1. SiHCl3(ads) → SiCl3(ads) + H(ads) on the Ru(0001) surface: harmonic transition-state theory on optB88-vdW//rev-vdW-DF2 (remark: the same calculation in rev-vdW-DF2 missed its lab check on barriers; it probably has a faster way to split; the saddle is mainly another motion than the bond's breaking) log10 of the forward rate constant in s⁻¹ (200 °C) 11.3, log10 of the forward rate constant in s⁻¹ (300 °C) 11.5, log10 of the forward rate constant in s⁻¹ (400 °C) 11.6, log10 of the backward rate constant in s⁻¹ (300 °C, per site at unit coverages) -5.5, log10 of the reaction probability per collision from the gas (300 °C) -0.2
2. HCOO(ads) → HCO(ads) + O(ads) on the Cu(111) surface: harmonic transition-state theory on r²SCAN+rVV10//rev-vdW-DF2 (remark: the same calculation in rev-vdW-DF2 missed its lab check on barriers) log10 of the forward rate constant in s⁻¹ (200 °C) -7.4, log10 of the forward rate constant in s⁻¹ (300 °C) -4.0, log10 of the forward rate constant in s⁻¹ (400 °C) -1.5, log10 of the backward rate constant in s⁻¹ (300 °C, per site at unit coverages) 10.2
3. surface reaction Ni(cyclo[C(CHCH3)CHCHCHCH])(ads) → Ni(ads) + cyclo[C(CHCH3)CHCHCHCH](ads) on NiAl(110) (Al/Ni termination): harmonic transition-state theory on optB88-vdW//rev-vdW-DF2 (remark: the same calculation in rev-vdW-DF2 missed its lab check on barriers; DFT didn't follow the whole path) log10 of the forward rate constant in s⁻¹ (200 °C) -1.8, log10 of the forward rate constant in s⁻¹ (300 °C) 0.8, log10 of the forward rate constant in s⁻¹ (400 °C) 2.6, log10 of the backward rate constant in s⁻¹ (300 °C, per site at unit coverages) 10.0
4. c-[CCCCHCHCH]* → CCHCHCHCC* on Rh(211): harmonic transition-state theory on RPBE//rev-vdW-DF2 (remark: the barrier may be too low, as DFT didn't follow the whole path) log10 of the forward rate constant in s⁻¹ (200 °C) 5.2, log10 of the forward rate constant in s⁻¹ (300 °C) 6.5, log10 of the forward rate constant in s⁻¹ (400 °C) 7.4, log10 of the backward rate constant in s⁻¹ (300 °C) 4.5
5. the reaction NH3* + O* → NH2* + OH* on Mo/N-terminated β-Mo2N(001): harmonic transition-state theory on r²SCAN+rVV10//rev-vdW-DF2 (remark: the same calculation in rev-vdW-DF2 missed its lab check on barriers; the program warned about an electronic state; a lower minimum lies just before the saddle) log10 of the forward rate constant in s⁻¹ (200 °C, per site at unit coverages) 11.4, log10 of the forward rate constant in s⁻¹ (300 °C, per site at unit coverages) 11.4, log10 of the forward rate constant in s⁻¹ (400 °C, per site at unit coverages) 11.4
6. the reaction AlH3* → AlH2* + H* on Al/Rh-terminated RhAl(110): harmonic transition-state theory on r²SCAN+rVV10//rev-vdW-DF2 (remark: the same calculation in rev-vdW-DF2 missed its lab check on barriers) log10 of the forward rate constant in s⁻¹ (200 °C) 12.9, log10 of the forward rate constant in s⁻¹ (300 °C) 12.9, log10 of the forward rate constant in s⁻¹ (400 °C) 12.9, log10 of the backward rate constant in s⁻¹ (300 °C, per site at unit coverages) 12.3, log10 of the reaction probability per collision from the gas (300 °C) 0.0
7. CH2C(O)CHC(CH2)O(ads) → CH2C(O)CHC(CH)O(ads) + H(ads) on the Mo(321) surface: harmonic transition-state theory on rev-vdW-DF2 (remark: this method missed its lab check on barriers) log10 of the forward rate constant in s⁻¹ (200 °C) 9.5, log10 of the forward rate constant in s⁻¹ (300 °C) 10.0, log10 of the forward rate constant in s⁻¹ (400 °C) 10.5, log10 of the backward rate constant in s⁻¹ (300 °C, per site at unit coverages) 2.6
8. dissociation of adsorbed CHC into C2* and H* on Si-terminated Mo5Si3(110): harmonic transition-state theory on RPBE//rev-vdW-DF2 (remark: the barrier may be far too high, as the path may not begin at the reactant's lowest pose) log10 of the forward rate constant in s⁻¹ (200 °C) -4.7, log10 of the forward rate constant in s⁻¹ (300 °C) -1.7, log10 of the forward rate constant in s⁻¹ (400 °C) 0.4, log10 of the backward rate constant in s⁻¹ (300 °C, per site at unit coverages) 5.8
9. decomposition of adsorbed CH3CO to adsorbed CH3 and adsorbed CO on the Pt(111) surface: harmonic transition-state theory on optB88-vdW//rev-vdW-DF2 (remark: the same calculation in rev-vdW-DF2 missed its lab check on barriers) log10 of the forward rate constant in s⁻¹ (200 °C) -0.8, log10 of the forward rate constant in s⁻¹ (300 °C) 1.7, log10 of the forward rate constant in s⁻¹ (400 °C) 3.4, log10 of the backward rate constant in s⁻¹ (300 °C, per site at unit coverages) -4.2
10. reaction MoF* → Mo* + F* on Si-terminated tetragonal MoSi2(112) precovered with 12.1 F per nm², cell cross-section 1.24 nm^2: harmonic transition-state theory on optB88-vdW//rev-vdW-DF2 (remark: the same calculation in rev-vdW-DF2 missed its lab check on clean surfaces' barriers; the surface itself rearranges; the barrier may be too high, as the path starts above the reactants' lowest state; the layer rearranges into a higher form than its reference, and a lower one may exist; may include a further rebuilding of the surface; may be too fast, as any rise to the separated fragments isn't counted) log10 of the forward rate constant in s⁻¹ (200 °C) -15.1, log10 of the forward rate constant in s⁻¹ (300 °C) -10.4, log10 of the forward rate constant in s⁻¹ (400 °C) -7.0
11. reaction H2* + F* → HF* + H* on Ru/Si-terminated CsCl-type RuSi(110): harmonic transition-state theory on r²SCAN+rVV10//rev-vdW-DF2 (remark: the same calculation in rev-vdW-DF2 missed its lab check on barriers) log10 of the forward rate constant in s⁻¹ (200 °C, per site at unit coverages) 2.5, log10 of the forward rate constant in s⁻¹ (300 °C, per site at unit coverages) 4.2, log10 of the forward rate constant in s⁻¹ (400 °C, per site at unit coverages) 5.5, log10 of the backward rate constant in s⁻¹ (300 °C, per site at unit coverages) 9.8
12. Langmuir-Hinshelwood step hfac* + N2H4* → Hhfac* + NH2NH* on Ir(111), Hhfac: hexafluoroacetylacetone (enol), hfac: hexafluoroacetylacetonate: harmonic transition-state theory on rev-vdW-DF2 (remark: this method missed its lab check on barriers; a lower minimum lies just before the saddle) log10 of the forward rate constant in s⁻¹ (200 °C, per site at unit coverages) 13.0, log10 of the forward rate constant in s⁻¹ (300 °C, per site at unit coverages) 13.1, log10 of the forward rate constant in s⁻¹ (400 °C, per site at unit coverages) 13.1
13. cleavage of hydrogen from surface-bound CH3CHC, with CH2CHC and H both staying adsorbed, on C54-TiSi2(111) terminated by silicon: harmonic transition-state theory on r²SCAN+rVV10//rev-vdW-DF2 (remark: the same calculation in rev-vdW-DF2 missed its lab check on barriers) log10 of the forward rate constant in s⁻¹ (200 °C) 0.6, log10 of the forward rate constant in s⁻¹ (300 °C) 2.8, log10 of the forward rate constant in s⁻¹ (400 °C) 4.3, log10 of the backward rate constant in s⁻¹ (300 °C, per site at unit coverages) 5.1
14. dissociation of adsorbed SiHCl into SiCl* and H* on Si-terminated TaSi2(10-12): harmonic transition-state theory on RPBE//rev-vdW-DF2 log10 of the forward rate constant in s⁻¹ (200 °C) 13.0, log10 of the forward rate constant in s⁻¹ (300 °C) 13.1, log10 of the forward rate constant in s⁻¹ (400 °C) 13.1, log10 of the backward rate constant in s⁻¹ (300 °C, per site at unit coverages) 10.7
15. the reaction H2O* → OH* + H* on W(110): harmonic transition-state theory on optB88-vdW//rev-vdW-DF2 (remark: the same calculation in rev-vdW-DF2 missed its lab check on barriers) log10 of the forward rate constant in s⁻¹ (200 °C) 8.7, log10 of the forward rate constant in s⁻¹ (300 °C) 9.3, log10 of the forward rate constant in s⁻¹ (400 °C) 9.8, log10 of the backward rate constant in s⁻¹ (300 °C, per site at unit coverages) -1.9, log10 of the reaction probability per collision from the gas (300 °C) -0.3
16. elementary step *Al(acac)(CH3) → *Al(CH3) + *acac on CoAl(110) (Al/Co-terminated), acac: acetylacetonate: harmonic transition-state theory on RPBE//rev-vdW-DF2 (remark: the program warned about an electronic state; the saddle has no imaginary mode on a rigid slab; DFT didn't follow the whole path) log10 of the forward rate constant in s⁻¹ (200 °C) 4.4, log10 of the forward rate constant in s⁻¹ (300 °C) 6.1, log10 of the forward rate constant in s⁻¹ (400 °C) 7.2
17. surface reaction PO(ads) → O(ads) + P(ads) on Co(0001): harmonic transition-state theory on rev-vdW-DF2 (remark: this method missed its lab check on barriers) log10 of the forward rate constant in s⁻¹ (200 °C) 6.5, log10 of the forward rate constant in s⁻¹ (300 °C) 7.5, log10 of the forward rate constant in s⁻¹ (400 °C) 8.3, log10 of the backward rate constant in s⁻¹ (300 °C, per site at unit coverages) 5.2
18. the reaction SiBr* → Br* + Si* on Si-terminated Mo3Si(110): harmonic transition-state theory on RPBE//rev-vdW-DF2 (remark: the saddle is mainly another motion than the bond's breaking) log10 of the forward rate constant in s⁻¹ (200 °C) 8.2, log10 of the forward rate constant in s⁻¹ (300 °C) 8.9, log10 of the forward rate constant in s⁻¹ (400 °C) 9.5, log10 of the backward rate constant in s⁻¹ (300 °C, per site at unit coverages) 8.7
19. HCl* + * → Cl* + H* on Si-terminated NbSi2(10-12), with * a surface site: harmonic transition-state theory on r²SCAN+rVV10//rev-vdW-DF2 (remark: the same calculation in rev-vdW-DF2 missed its lab check on barriers; the saddle has no imaginary mode on a rigid slab; the saddle is mainly another motion than the bond's breaking) log10 of the forward rate constant in s⁻¹ (200 °C) 11.8, log10 of the forward rate constant in s⁻¹ (300 °C) 11.7, log10 of the forward rate constant in s⁻¹ (400 °C) 11.7, log10 of the backward rate constant in s⁻¹ (300 °C, per site at unit coverages) -2.8, log10 of the reaction probability per collision from the gas (300 °C) -0.6
20. decomposition C2H4* → CH2CH* + H* over Al-terminated γ-TiAl(110): harmonic transition-state theory on r²SCAN+rVV10//rev-vdW-DF2 (remark: the same calculation in rev-vdW-DF2 missed its lab check on barriers; the slab's lower magnetic state isn't used) log10 of the forward rate constant in s⁻¹ (200 °C) 10.1, log10 of the forward rate constant in s⁻¹ (300 °C) 10.6, log10 of the forward rate constant in s⁻¹ (400 °C) 11.0, log10 of the backward rate constant in s⁻¹ (300 °C, per site at unit coverages) 3.3, log10 of the reaction probability per collision from the gas (300 °C) -2.8
21. dissociation of adsorbed Al(CH3)2ClF into Al(CH3)2Cl* and F* on Al-terminated RuAl(100): harmonic transition-state theory on rev-vdW-DF2 (remark: this method missed its lab check on barriers) log10 of the forward rate constant in s⁻¹ (200 °C) 5.8, log10 of the forward rate constant in s⁻¹ (300 °C) 6.7, log10 of the forward rate constant in s⁻¹ (400 °C) 7.4, log10 of the backward rate constant in s⁻¹ (300 °C, per site at unit coverages) 9.7
22. reaction Ir(acac)3* → Ir(CH3C(O)CHC(CH2)O)(acac)2* + H* on Al/Ir-terminated IrAl(110), acac: acetylacetonate: harmonic transition-state theory on RPBE//rev-vdW-DF2 (remark: the reactant is unbound in this method, so this means little) log10 of the forward rate constant in s⁻¹ (200 °C) 9.6, log10 of the forward rate constant in s⁻¹ (300 °C) 9.9, log10 of the forward rate constant in s⁻¹ (400 °C) 10.0
23. the reaction CNH2* → NH2* + C* on Al-terminated θ-CuAl2(001): harmonic transition-state theory on RPBE//rev-vdW-DF2 log10 of the forward rate constant in s⁻¹ (200 °C) 5.4, log10 of the forward rate constant in s⁻¹ (300 °C) 6.9, log10 of the forward rate constant in s⁻¹ (400 °C) 7.9, log10 of the backward rate constant in s⁻¹ (300 °C, per site at unit coverages) -2.8
24. dissociation of adsorbed CNH2 into CNH* and H* on Si-terminated CoSi2(111): harmonic transition-state theory on RPBE//rev-vdW-DF2 log10 of the forward rate constant in s⁻¹ (200 °C) 1.8, log10 of the forward rate constant in s⁻¹ (300 °C) 3.7, log10 of the forward rate constant in s⁻¹ (400 °C) 5.1, log10 of the backward rate constant in s⁻¹ (300 °C, per site at unit coverages) 1.7
25. the reaction Si2H6* + F* → SiH3SiH2* + HF* on Si-terminated PtSi(011) (axes b < a < c): harmonic transition-state theory on RPBE//rev-vdW-DF2 (remark: only an estimate, as no saddle converged) log10 of the forward rate constant in s⁻¹ (200 °C, per site at unit coverages) -1.0, log10 of the forward rate constant in s⁻¹ (300 °C, per site at unit coverages) 1.3, log10 of the forward rate constant in s⁻¹ (400 °C, per site at unit coverages) 2.9, log10 of the backward rate constant in s⁻¹ (300 °C, per site at unit coverages) 8.2